With DFT-r2SCAN, we obtain for Ca2CoFeO5 in Pmc21 a largest altermagnetic band splitting of 0.17 eV, an avg. altermagnetic splitting ΔE$_{avg}$ of 0.025 eV and an E(lowest non-altermagnetic order) − E(lowest altermagnetic order) of 24.2 meV per magnetic atom.

With DFT-r2SCAN, we obtain for SmIn6Ge in #51 a density of 7.42 g/cm³ and a DOS at E$_{F}$ of 0.42 per eV per atom.

With r²SCAN+rVV10, we obtain for Cs$_{5}$Rb$_{3}$Eu$_{4}$Cl$_{16}$ in Pmc2$_{1}$, no. 26 a calculated smallest valence-to-conduction band separation at the same k-point of 0.48 eV.

With DFT-r2SCAN, we obtain for Sr$_{3}$Pd$_{5}$Zn$_{4}$ in C2/m, no. 12 a calculated bandgap of 0.00 eV.

With r²SCAN+U+rVV10, we obtain for MnTiI$_{5}$ in P2/c, no. 13 a net spin moment of 0.00 μB/atom.

With DFT-r2SCAN, we obtain for K$_{2}$MnAs in P4/nmm, no. 129 a maximum local magnetic moment of 4.02 Bohr magnetons, a magnetisation μ$_{0M}$ of 0.00 T, a magnitude of the spin polarisation P at the Fermi energy of 0.0 % and an energy of the lowest non-ferromagnetic order relative to the ferromagnetic state of -309 meV per magnetic atom.

With r²SCAN0, we obtain for ordered NaBr$_{0.25}$Cl$_{0.75}$ in Pm$\bar{3}$m, no. 221 a calculated bandgap of 7.38 eV.

Calculations on BiCrS$_{3}$ in Cmcm, no. 63 with DFT-PBE yield a mean atomic volume of 20.0 Å3/atom.

Calculations on (SBr$_{2}$)(POBr$_{3}$) in P2$_{1}$/m, no. 11 with r²SCAN+D4 yield a mean atomic volume of 31.5 Å3/atom.

With DFT-PBE, we obtain for RbAu(IO$_{3}$)$_{4}$ in C2, no. 5 a heat of formation of -0.42 eV/atom.

With r²SCAN+U, we obtain for sodium trivanadate (NaV$_{3}$O$_{8}$) in C2/c, no. 15 a density of 3.92 g/cm³ and a decomposition energy (negative if stable) of 56 meV atom⁻¹.

Calculations on RbC$_{2}$N$_{3}$ in R3, no. 146 (no spin) with DFT-r2SCAN yield a density of 2.95 g/cm³ and a cohesive energy per atom of 5.26 eV/atom.

Calculations on LiAgSnF6 in R3 with DFT-r2SCAN yield a mean atomic volume of 13.6 Å3/atom.

Calculations on Li3Co2(PO4)(P2O7) in P1 with r²SCAN+U yield a heat of formation of -2.31 eV/atom.

With r²SCAN+rVV10, we obtain for Pt$_{3}$Si$_{2}$S$_{6}$ in R$\bar{3}$m, no. 166 a heat of formation of -0.42 eV/atom.

With HSE06, on the structure from r²SCAN, of the electrons alone, at long wavelengths, we obtain for Li2ThN2 in P-3m1 a n (HSE06) of 2.430 and a HSE06 birefringence of 0.346.